DFT results

Compound, Space group, Case, Theory, Remark, Result
Ti2N, P42/mnm, "bound I–vacancy pair, with the vacancy on the Ti site,", RPBE on rescaled r2SCAN geometries, "not checked against measurements; the lowest interstitial has a host atom off its site, which may take a high barrier to reach; in the undisturbed crystal it would dissolve less, bind to vacancies more strongly and perhaps move faster; the small cell strains the interstitial, raising its energy", log10 of the vacancy-to-host-atom ratio at which half of the iodine is trapped at 100 °C -70.3; log10 of the vacancy-to-host-atom ratio at which half of the iodine is trapped at 400 °C -39.2; log10 of the vacancy-to-host-atom ratio at which half of the iodine is trapped at 800 °C -24.8
polar orthorhombic (Pca21) ZrO2 with Ca on 6.25% of the cation sites and Nb on 12.5% of the cation sites, -, "stress-free, one quasi-random Zr26Nb4Ca2O64 cell, single domain, axis 1 the long one and 3 along the polarization as counted from fluorite", DFT (LDA), not checked against measurements, "33 component of the piezoelectric strain tensor d -2.1 pm/V; 31 component of the piezoelectric strain tensor d -1.4 pm/V; 32 component of the piezoelectric strain tensor d -3.1 pm/V; 15 component of the piezoelectric strain tensor d -1.0 pm/V; 24 component of the piezoelectric strain tensor d 12.4 pm/V; d33,f with in-plane substrate clamping, along c -3.72 pm/V"
hydroxylated α-Al2O3(0001) surface bearing 15.3 bridging OH per nm², -, "reaction O-H* + GeCl4 → O-GeCl3* + HCl (first ligand exchange), lateral cell size 1.37 nm²", transition-state theory on RPBE//r2SCAN+rVV10, r2SCAN+rVV10 missed its lab check on barriers; this method's largest rise lies between other states, "log_10 r for barrier crossing from the gas phase (r in s⁻¹ per unoccupied site, p = 1 Torr, T = 100 °C) -15.4; log_10 r for barrier crossing from the gas phase (r in s⁻¹ per unoccupied site, p = 1 Torr, T = 200 °C) -11.9; log_10 r for barrier crossing from the gas phase (r in s⁻¹ per unoccupied site, p = 1 Torr, T = 300 °C) -9.6; log_10 r for barrier crossing from the gas phase (r in s⁻¹ per unoccupied site, p = 1 Torr, T = 400 °C) -7.9"
amorphous Ga-Zn-O with Ga:Zn = 2:1, -, "Ga atom (bonded to 4 O at 1.79 to 1.88 Å) (the higher in coupling of 2 such), undefected host, quenched structure no. 4", HSE06 on r2SCAN geometries, such values missed their lab check; a learned potential made the glass, quadrupole interaction constant C_Q of the ⁷¹Ga nucleus -15.6 MHz